## Co at the Σ11 STGB (boundary plane (113), tilt axis [1-10]) in fcc Rh, taking the place of rhodium atoms, 2.78 solute atoms per square nanometre
PBEsol results
magnetic moment of the Co solute: 1.67 μ_B

## gaseous CoBr, name: cobalt monobromide
CCSD(T)//ωB97X-D3(BJ) results
remark: not checked against measurements
adiabatic ionization potential: 8.53 eV
electron affinity (vertical): 1.44 eV

## amorphous multicomponent oxide with In, Ga and Zn cations in a mole ratio of 4:2:3, O vacancy (charge +1; the missing O was bonded to 3 In; nearest metals In at 1.9 Å, In at 2.2 Å, In at 2.3 Å, Ga at 3.0 Å and Zn at 3.1 Å)
HSE06 on r2SCAN geometries results
remark: not checked against measurements; a learned potential made the glass; it may ionize in a larger cell; this form is never the stable one in HSE06
root-mean-square width of the entire electron spin resonance spectrum arising from indium, gallium and hydrogen hyperfine interactions: 250.2 mT
second-moment width √M2 of the full In, Ga and H ESR hyperfine envelope omitting the nucleus with the largest share of M2: 80.9 mT
spin PR (fraction of the ~170-atom supercell): 0.060

## reaction Ti(Cp)* → Ti* + (Cp)* on Al-terminated Al3Ti(110)
rev-vdW-DF2 results
remark: this method missed its lab check
activation barrier relative to the adsorbed reactant: 2.42 eV

## CH3Cl adsorbed on Al-terminated γ-TiAl(110)
optB88-vdW//rev-vdW-DF2 results
remark: the same calculation in rev-vdW-DF2 missed its lab check
surface binding energy of the adsorbate, Eb (negative if bound): -0.37 eV
formation energy taking CH4(g), HCl(g) and H2(g) as reference states: 0.46 eV

## gas-phase dissociation ZnMe(OSiH3)⁺ → Zn(OSiH3) + CH3⁺
ωB97M-V//ωB97X-D3(BJ) results
remark: not checked against measurements
energy of dissociation at 0 K: 3.21 eV

## the gas-phase reaction Si(OCH3)3(CH2CH2CH3) + HOSiH2OSiH2OH → Si(OCH3)2(CH2CH2CH3)(OSiH2OSiH2OH) + CH3OH, path: proton relay through the neighboring OH; second reactant: a molecular model of a pair of neighbouring silanols; surface modeled: silica
ωB97M-V//ωB97X-D3(BJ) results
Eckart transmission coefficient for the highest-energy transition state at 100 °C: 2.1
Eckart transmission coefficient for the highest-energy transition state at 200 °C: 1.5
Eckart transmission coefficient for the highest-energy transition state at 300 °C: 1.3
Eckart transmission coefficient for the highest-energy transition state at 400 °C: 1.2

## self-trapped holes (a peroxide at charge +2) in amorphous In-Ga oxide (In:Ga = 3:1), on atoms within a few Å of an O site at the top of the valence band, originally bonded to In at 2.01 Å, In at 2.09 Å, In at 2.11 Å
r2SCAN results
remark: a learned potential made the glass; not checked against measurements, and a related check on crystals missed; one site in one model
(0/2+) charge transition level below the CBM: 1.08 eV
(0/2+) charge transition level above the VBM: 0.19 eV